formula & symmetry & functional & result \\
\hline
Ti2MoIr & No. 123 & r2SCAN meta-GGA & ε_2 at 0.5 eV excluding the intraband (Drude) term 68; ε_2 at 0.75 eV excluding the intraband (Drude) term 35; ε_2 at 1 eV excluding the intraband (Drude) term 27; ε_2 at 1.25 eV excluding the intraband (Drude) term 27; ε_2 at 1.5 eV excluding the intraband (Drude) term 30; ε_2 at 2 eV excluding the intraband (Drude) term 35 \\
Y2CoIrAl4 & No. 38 & r2SCAN meta-GGA & ε_2 at 3 eV excluding the intraband (Drude) term 12; ε_2 at 5 eV excluding the intraband (Drude) term 7.6 \\